First-principles data

crystal & space group & system & theory & result & experiment \\
\hline
K2NaCdF6 & I4/m & (100) surface, 6.0 Å film & DFT-r2SCAN & electron work function 7.96 eV & - \\
SnPb$_{4}$Se$_{2}$Te$_{3}$ & Imm2, No. 44 & - & HISS & calculated E$_{gap}$ 0.82 eV & - \\
purple plague (AuAl$_{2}$) & - & (311) surface, 5.4-Å-thick slab & PBEsol+D3 & calculated E$_{gap}$ 0.00 eV & bulk AuAl2 (Fm-3m): band gap 0 eV (a metal, no gap) \\
Rh2PdZn3 & P4/mmm & (101) surface, 11.3 Å film & DFT (LDA) & calculated E$_{gap}$ 0.00 eV & - \\